Calculated properties

RbLaPuCl6 (P-31c) | r²SCAN+U | closest La–Cl contact distance: 2.81 Å | closest Pu–Cl contact distance: 2.87 Å | closest Rb–Cl contact distance: 3.32 Å
Ca2BiAt (R-3m) | r²SCAN+rVV10 | me*: 0.20 m₀
AlCHfTa (P-6m2) | r2SCAN | formation energy per atom: -0.69 eV per atom
RaCuAmS3 (Cmcm) | r2SCAN | net magnetic moment μ: 1.00 μB/atom
SrNiRhSn2 (P4/nmm) | r2SCAN | small-sphere absorption in water over the 400–700 nm range: 26 μm²/μm³ | small-sphere absorption in water over the 700–1350 nm range: 5.3 μm²/μm³
Fe2Pt6Rh (C2/m) | r2SCAN | magnetic moment at the Fe site: 3.40 μ_B | magnetic moment at the Rh site: 0.60 μ_B
LiMgO4Pt (Imma) | r2SCAN | volume magnetization μ0M: 0.15 T | spin polarization of the density of states at the Fermi level: -89 %
BiP5Y7 (Cmcm) | r²SCAN+rVV10 | formation energy per atom: -1.66 eV per atom
alpha-N4Si3 (P31c) | r2SCAN | average volume of silicon atoms by Bader partitioning: 3.1 Å^3 | average volume of nitrogen atoms by Bader partitioning: 15.9 Å^3
AtBi2LaO4 (P4/mmm) | HSE06 | calculated direct gap Eg^dir: 1.68 eV | calculated band gap with SOC: 0.51 eV | calculated minimum vertical band gap in the presence of SOC: 0.51 eV
Ca2IrInN (P4/mmm) | r2SCAN | small-sphere absorption in water over the 400–700 nm range: 25 μm²/μm³ | small-sphere absorption in water over the 700–1350 nm range: 7.0 μm²/μm³
OPdSc4Sn (Cmcm) | r2SCAN | formation energy per atom: -1.38 eV per atom
BaB4O6F2 (Cc) | r²SCAN shifted to the HSE06 gap | RI (λ = 589 nm, ⊥ ab plane): 1.42 | refractive index na at 589 nm: 1.49 | refractive index for 589 nm light polarised parallel to the b-axis: 1.49
CoMnZn2 (I4/mmm) | r2SCAN | net magnetic moment μ: 1.25 μB/atom
Br4FNp (I4/m) | r²SCAN+rVV10 shifted to the HSE06 gap | real part of the refractive index at 589 nm with the electric field perpendicular to c: 2.96 | refractive index n in the crystallographic c direction at λ = 589 nm: 1.84
AgAuIn4 (P4/mmm) | r2SCAN | density of states at the Fermi level: 0.32 per eV per atom
As3Hf2KO12 (R-3c) | r2SCAN | elastic stiffness C11: 159 GPa | elastic stiffness C12: 84.1 GPa | elastic stiffness C13: 83.5 GPa | elastic stiffness C33: 139 GPa | elastic stiffness C44: 57.5 GPa | elastic stiffness C14: -14.8 GPa
KPd2Sb2 (C2/m) | r²SCAN+rVV10 | absolute value of the nuclear quadrupole coupling constant of palladium: 67.9 MHz | highest NQR transition frequency for Pd: 18.5 MHz | zz component of the Sb electric-field-gradient tensor in its principal axis system: 22.4 ×10²¹ V/m² | ηQ(Sb): 0.03 | absolute value of the nuclear quadrupole coupling constant of antimony: 294 MHz | highest NQR transition frequency for Sb: 88.1 MHz
BaMo2O8V (P-3m1) | r²SCAN+U | closest Mo–O contact distance: 1.76 Å | closest V–O contact distance: 2.05 Å | closest Ba–O contact distance: 2.80 Å
LaRb3Sm2Te6 (C2/m) | HSE06 (remark: 4f levels left out) | calculated band gap Eg: 2.02 eV
Ir2Pt4V5 (Pbam) | r2SCAN | Fermi-level density of states g(EF) in the presence of SOC: 0.68 per eV per atom | E_coh (SOC): 5.73 eV per atom
MnPd8Zn2 (C2/m) | r2SCAN | elastic stiffness C46: 4.6 GPa
AsBr5Rb2 (I4mm) | r²SCAN+rVV10 | occupied Br 4p band center relative to the valence band maximum: -1.63 eV
AcAm3N4 (Cmmm) | HSE06 | calculated band gap Eg: 0.00 eV